{"formula": "aqueous oxidation of the Si-Si bond of Si(OH)3-SiH2PH2 (a cluster model of phosphorus-doped silicon) by H2O2", "case": "3 more waters included explicitly, 1 mol dm⁻³ etchant, oxidation proceeds stepwise", "xc": "PBE0-D3(BJ)/SMD//B3LYP-D4", "remark": "this method missed its lab check; in ωB97M-V/SMD it lies below a neighboring minimum, so is no barrier from that side", "relative Gibbs energy of TS2 (hydrogen transfer, 25 °C, separated reactants as zero) [kJ mol⁻¹]": 58.9}
{"formula": "the aqueous cleavage of the Ge-O bond of Ge(OH)3-OSiH3 (a cluster model of SiGe's oxide) by H3PO4", "case": "2 further explicit waters, etchant at 1 mol/L, associative path", "xc": "r2SCAN-D4/SMD//B3LYP-D4", "remark": "this method missed its lab check; in ωB97M-V/SMD it lies below a neighboring minimum, so is no barrier from that side", "relative Gibbs energy of TS2 (hydrogen transfer, 25 °C, separated reactants as zero) [kJ mol⁻¹]": 23.0}